DFT results

Compound & Case & Theory & Remark & Result \\
\hline
single Rh_Al defect in the first atomic layer of Al3Sc(111) (Al/Sc termination) & off-site relaxation of Rh & BEEF-vdW on rescaled rev-vdW-DF2 geometries & the same calculation in rev-vdW-DF2 missed its lab check on pure metals & ΔE_sub (Rh from Rh(s), Al to Al(s)) -0.59 eV; seg. energy (ref. like site at depth 4.9 Å, negative favors this site) 0.34 eV \\
Rh in place of one Mo atom 4.6 Å below the Mo(100) surface & - & rev-vdW-DF2 & this method missed its lab check on pure metals & ΔE_sub (Rh from Rh(s), Mo to Mo(s)) 0.34 eV \\
substitutional zinc on an nickel site in a-Ni50Zr50 & avg. over sites & r2SCAN meta-GGA & not checked against measurements; a learned potential made the glass; only 2 sites gave a value & E_sub (vs. bulk Zn and bulk Ni) 0.63 eV \\
V-for-Ti substitution in amorphous Ti38B25N37 & avg. over sites & PBEsol on r2SCAN geometries & not checked against measurements; a learned potential made the glass & E_sub (vs. bulk V and bulk Ti) 1.00 eV \\
Nb_Mo defect at a depth of 0.1 Å in Mo/Si-terminated tetragonal MoSi2(110) & - & rev-vdW-DF2 & this method missed its lab check on pure metals & ΔE_sub (Nb from Nb(s), Mo to Mo(s)) -0.12 eV; seg. energy (ref. like site at depth 4.6 Å, negative favors this site) -0.30 eV \\
NiSi(010) slab with one Sn atom substituted at the Si site 5.0 Å below its Ni/Si-terminated surface & unit cell with b < a < c & rev-vdW-DF2 & this method missed its lab check on pure metals & substitutional defect formation energy with chemical potentials from solid α-Sn and solid Si 1.31 eV \\
Rh in place of one Ti atom 2.2 Å below the TiN(100) surface & - & BEEF-vdW on rescaled rev-vdW-DF2 geometries & the same calculation in rev-vdW-DF2 missed its lab check on pure metals & ΔE_sub (Rh from Rh(s), Ti to Ti(s)) 5.17 eV; seg. energy (ref. like site at depth 4.2 Å, negative favors this site) -0.38 eV \\
single Sc_Al defect 1.1 Å beneath the Al-terminated Al3Ti(110) surface & - & BEEF-vdW on rescaled rev-vdW-DF2 geometries & the same calculation in rev-vdW-DF2 missed its lab check on pure metals & ΔE_sub (Sc from Sc(s), Al to Al(s)) 0.45 eV; seg. energy (ref. like site at depth 4.0 Å, negative favors this site) -0.11 eV \\
Pd in place of one Ni atom in the top plane of the ferromagnetic Ni(111) surface & - & r2SCAN+rVV10 on rescaled rev-vdW-DF2 geometries & the same calculation in rev-vdW-DF2 missed its lab check on pure metals & E_sub (Pd from Pd(s), Ni to FM Ni(s)) -0.26 eV; seg. energy (ref. like site at depth 4.0 Å, negative favors this site) -0.53 eV \\
Sn in place of one Ru atom 4.4 Å below the Ru(10-11) surface & - & rev-vdW-DF2 & this method missed its lab check on pure metals & substitutional defect formation energy with chemical potentials from solid α-Sn and solid Ru 0.78 eV \\
In_Ti defect at a depth of 1.3 Å in Si-terminated C49-TiSi2(021) & a < c < b, In relaxes to an off-lattice position & RPBE on rescaled rev-vdW-DF2 geometries & the same calculation in rev-vdW-DF2 missed its lab check on pure metals; the real surface would probably be partly covered by its own adatoms & substitution energy of In for Ti (In referenced to gas-phase InH3 minus 3/2 H2, Ti to solid Ti) 0.53 eV \\
single As-for-Ta substitution 3.7 Å deep in the N-terminated ε-TaN(10-11) slab & - & rev-vdW-DF2 & this method missed its lab check on pure metals; metastable, as a structure with a displaced host atom lies lower & substitution energy of As for Ta (As referenced to gas-phase AsH3 minus 3/2 H2, Ta to solid Ta) 4.96 eV \\